stannite-type Cu2HgSnTe4, (1 0 2)-oriented surface by r2SCAN+rVV10 → surface formation energy 0.47 J/m²
Na6GaAs3 in P-1, (010) surface by r2SCAN+rVV10 → surface formation energy 0.53 J/m²
MnAl$_3$ in No. 187, (0001) facet by r²SCAN → surface formation energy 1.42 J/m²
Ca$_5$Ge$_3$O$_{11}$ in No. 2, (100) facet by r²SCAN → surface formation energy 0.83 J/m²
ErMn6Sn6 in P6/mmm, (10-10) surface by RPBE → surface formation energy 0.89 J/m²
CaIrGa$_3$ in No. 221, (221) facet by r²SCAN → surface formation energy 1.18 J/m²
BeP2 in C2/c, (11-1) surface by r²SCAN → surface formation energy 0.90 J/m²
TlSb$_{15}$Br$_{48}$ in No. 8, (021) facet by r2SCAN+rVV10 → surface formation energy 0.17 J/m²